First-principles data

When a (111)-oriented TcCd8Hg3Te12 surface (P1, #1) is calculated with r2SCAN+rVV10, the surface energy is 0.41 J/m2. When a (11-20)-oriented stillwellite-type LaGeBO5 surface (P31, #144) is calculated with DFT-r2SCAN, the surface energy is 0.82 J/m2.